rutile SnO2, clean (110) surface, ordered monolayer of the amine C10H6F17N (R-NH2 → RNH2*, R = 1H,1H,2H,2H-perfluorodecyl), 2.33 molecules per nm², 1 per cell | rev-vdW-DF2 (remark: this kind of calculation missed its lab check; sensitive to the slab's thickness; such tilts were far too large) | cant angle of the chains from the surface normal 56 °
bare Ta(110) substrate, ordered monolayer of the amine C18H39N (R-NH2 → RNH2*, R = octadecyl), 4.35 molecules per nm², 1 per cell | rev-vdW-DF2 (remark: this kind of calculation missed its lab check; such tilts were far too large) | cant angle of the chains from the surface normal 36 °
bare Ni(111), ordered monolayer of the carboxylic acid C13H23F3O2 (R-COOH → RCOO* + ½ H2, R = 12,12,12-trifluorododecyl), 3.85 molecules per nm², 1 per cell | rev-vdW-DF2 (remark: this kind of calculation missed its lab check; such tilts were far too large) | cant angle of the chains from the surface normal 48 °
clean β-Ga2O3 (010) surface, ordered monolayer of the thiol C12H26S (R-SH → RS* + H*, R = dodecyl, H* on a surface anion), 1.46 molecules per nm², 1 per cell | rev-vdW-DF2 (remark: this kind of calculation missed its lab check; such tilts were far too large) | cant angle of the chains from the surface normal 80 °
bare MgO(100), ordered monolayer of the carboxylic acid C11H5F17O2 (R-COOH → RCOO* + H*, R = 1H,1H,2H,2H-perfluorodecyl, H* on a surface anion), 2.84 molecules per nm², 1 per cell | rev-vdW-DF2 (remark: this kind of calculation missed its lab check; such tilts were far too large) | cant angle of the chains from the surface normal 47 °
pristine RuAl(110), ordered monolayer of the alkyne C10H18 (R-C≡CH → RCC* + ½ H2, R = octyl), 3.99 molecules per nm², 1 per cell | rev-vdW-DF2 (remark: this kind of calculation missed its lab check; r2SCAN+rVV10's magnetism here may be an artefact; such tilts were far too large) | cant angle of the chains from the surface normal 44 °
α-quartz SiO2(10-10) with 7.6 vicinal silanols per nm², ordered monolayer of the silanetriol C10H7F17O3Si (O-H* + R-Si(OH)3 → O-Si(OH)2R* + H2O, R = 1H,1H,2H,2H-perfluorodecyl), 3.82 molecules per nm², 1 per cell | rev-vdW-DF2 (remark: this kind of calculation missed its lab check; such tilts were far too large; the silanes aren't cross-linked) | cant angle of the chains from the surface normal 17 °
bare Cu(100) substrate, ordered monolayer of the phosphonic acid C12H24F3O3P (R-PO(OH)2 → RPO3H* + ½ H2, R = 12,12,12-trifluorododecyl), 3.94 molecules per nm², 1 per cell | rev-vdW-DF2 (remark: this kind of calculation missed its lab check; such tilts were far too large) | cant angle of the chains from the surface normal 46 °
4H-SiC(0001) surface with 1 ML OH (one per outermost Si atom), ordered monolayer of the aminosilane C15H33NSi (O-H* + R-SiMe2(NMe2) → O-SiMe2R* + HNMe2, R = undec-10-enyl), 2.04 molecules per nm², 1 per cell | rev-vdW-DF2 (remark: this kind of calculation missed its lab check; on the hexagonally stacked one of this polytype's two terraces; such tilts were far too large; the reference surface relaxed to a lower form) | cant angle of the chains from the surface normal 66 °